{"formula": "Ti-doped antipolar orthorhombic Pbca ZrO2 with 6.25% of the cation sites occupied by Ti", "case": "epitaxially strained to the (111) plane of the polar phase at +2% biaxial strain, in its own lowest-energy orientation, single Zr30Ti2O64 SQS", "xc": "HSE06 on r²SCAN+rVV10 geometries", "remark": "not checked against measurements", "computed E_gap (counting any defect levels) [eV]": 4.51}
{"formula": "charge-compensated Gd-doped tetragonal Hf0.5Zr0.5O2 (P42/nmc) with Gd on 6.25% of cation sites and vacancies on 1.56% of O sites", "case": "epitaxially strained to the (111) plane of the polar phase at -3% biaxial strain, in its own lowest-energy orientation, single Hf15Zr15Gd2O63 SQS", "xc": "HSE06 on r²SCAN+rVV10 geometries", "remark": "not checked against measurements; the tetragonal cell is distorted, and is tetragonal only on average; 4f levels left out", "computed E_gap (counting any defect levels) [eV]": 5.72}
{"formula": "rutile cell of 8 TiO2 formula units in which tin replaces 6 of the titanium atoms", "case": "single stress-free SQS cell, Cm", "xc": "HSE06 on r²SCAN+rVV10 geometries", "remark": "not checked against measurements", "computed E_gap [eV]": 3.78}
{"formula": "wurtzite-structure AlN containing 16.7 at.% calcium and 16.7 at.% germanium relative to total cations", "case": "zero stress, one Al32Ca8Ge8N48 special quasirandom structure (SQS)", "xc": "r²SCAN", "remark": "the same calculation in HSE06 missed its lab check", "computed E_gap (counting any defect levels) [eV]": 2.09}